Li2ZrTeO6 (space group R3, rhombohedral) was studied in r2SCAN meta-GGA, where its G-modulus equals 97 GPa and its Young's modulus equals 235 GPa.
Within r2SCAN meta-GGA, Li3Ba3Sn2As (space group P-6m2, hexagonal) (non-spin-polarized) is found to have a G-modulus of 19 GPa and a Young's modulus of 46 GPa.
o-MoRuP (non-spin-polarized) was studied in r2SCAN meta-GGA, where its G-modulus equals 112 GPa and its Young's modulus equals 298 GPa.
GdPt9 (space group Cmmm, orthorhombic) was studied in DFT (PBE), where its G-modulus equals 59 GPa and its Young's modulus equals 162 GPa.
Within r2SCAN meta-GGA, Re2CoB2 (space group Immm, orthorhombic) is found to have a G-modulus of 172.2 GPa and a Young's modulus of 449 GPa.
RhInSn (space group F-43m, cubic) was studied in r2SCAN meta-GGA, where its G-modulus equals 35 GPa and its Young's modulus equals 94 GPa.
Within r²SCAN+rVV10, ZnIn2SnSb4 (space group I-42m, tetragonal) is found to have a G-modulus of 24 GPa and a Young's modulus of 63 GPa.
Within r²SCAN+rVV10, Cs3AuPbGe3 (space group Pmm2, orthorhombic) is found to have a G-modulus of 9 GPa and a Young's modulus of 23 GPa.
Within DFT (PBE), YCu2BeSi (space group I4mm, tetragonal) is found to have a G-modulus of 64 GPa and a Young's modulus of 160 GPa.
Within r2SCAN meta-GGA, MgCr2Be3 (space group P63/mmc, hexagonal) is found to have a G-modulus of 86 GPa and a Young's modulus of 198 GPa.
InIr3S6 (space group P2, monoclinic) was studied in r2SCAN meta-GGA, where its G-modulus equals 76.8 GPa and its Young's modulus equals 196 GPa.
Within r2SCAN meta-GGA, SrMo2O7 (space group Cmme, orthorhombic) is found to have a G-modulus of 15.3 GPa and a Young's modulus of 37 GPa.
Within r2SCAN meta-GGA, Rb2LiBiF6 (space group Fm-3m, cubic) is found to have a G-modulus of 17.8 GPa and a Young's modulus of 47 GPa.
LuNiPb (space group Pnma, orthorhombic) was studied in r2SCAN meta-GGA, where its G-modulus equals 35 GPa and its Young's modulus equals 93 GPa.
LaB4 (space group P4/mbm, tetragonal) was studied in DFT (PBE), where its G-modulus equals 154.6 GPa and its Young's modulus equals 356 GPa.
Within r2SCAN meta-GGA, VMo9 (space group P4/m) is found to have a G-modulus of 118 GPa and a Young's modulus of 308 GPa.
Within r2SCAN meta-GGA, LaRh2B2C (space group I4/mmm, tetragonal) is found to have a G-modulus of 62 GPa and a Young's modulus of 169 GPa.
Within r2SCAN meta-GGA, RbPt4Ge2 (space group R-3m, rhombohedral) is found to have a G-modulus of 27 GPa and a Young's modulus of 72 GPa.
Na2B3 (space group I4/mmm, tetragonal) was studied in r²SCAN+rVV10, where its G-modulus equals 50 GPa and its Young's modulus equals 114 GPa.
HgBO2 (space group P21/c, monoclinic) was studied in r²SCAN+rVV10, where its G-modulus equals 15.8 GPa and its Young's modulus equals 41.2 GPa.
Within r²SCAN+rVV10, AgBaYTe3 (space group Cmcm) is found to have a G-modulus of 21 GPa and a Young's modulus of 53 GPa.
Within DFT (PBE), cubic Zr2C (space group Fd-3m, cubic) is found to have a G-modulus of 71 GPa and a Young's modulus of 180 GPa.
Within r2SCAN meta-GGA, rocksalt ThC (space group Fm-3m, cubic) is found to have a G-modulus of 78.1 GPa and a Young's modulus of 198 GPa.
Within r2SCAN meta-GGA, Cr2WO6 (space group P-31m, trigonal) is found to have a G-modulus of 147 GPa and a Young's modulus of 371 GPa.